Computed values

Calculations on Sr2AuGa7 (space group P-4m2) with r²SCAN yield a colour CIELAB (L*) of 81, a colour CIELAB (a*) of 0.00, a colour CIELAB (b*) of 1 and a colour CIELAB (C*) of 1. With r²SCAN, we obtain for monoclinic intermetallic La2Pt2Al (space group C2/c) a colour CIELAB (L*) of 79, a colour CIELAB (a*) of 0.00, a colour CIELAB (b*) of 11 and a colour CIELAB (C*) of 11.